Computed values

According to r²SCAN, a Zn atom (bonded to 4 O; 3.44 Å from the defect) at an O vacancy (charge +2; the missing O was bonded to 1 In, 2 Ga and 1 Zn; nearest metals In at 2.2 Å, Zn at 2.4 Å, Ga at 2.5 Å, Ga at 2.8 Å and In at 3.1 Å) in InGaZnO₄ (amorphous, quench rate = 3 K/ps) (remark: not checked against measurements; a learned potential made the glass; without the cell's charged background, about 0.2 eV higher per unit of positive charge; with the core hole its sign may differ) has an initial-state Zn 1s core-level binding energy shift relative to the Zn average in the defect-free film of 0.20 eV and an initial-state Zn 1s core-level binding energy shift relative to the same atom in the defect-free structure of -0.02 eV.